Calculated properties

| compound | system | theory | remark | work function change upon coating [eV] |
|---|---|---|---|---|
| Cu(111) (clean surface) | ordered monolayer of the alkyne C6H10 (R-C≡CH → RCC* + ½ H2, R = butyl), grafting density 5.21 molecules/nm², 2 per simulation cell | optB88-vdW on rev-vdW-DF2 geometries | this kind of calculation missed its lab check; such changes were mostly too negative; noisy by about 0.05 eV | -1.97 |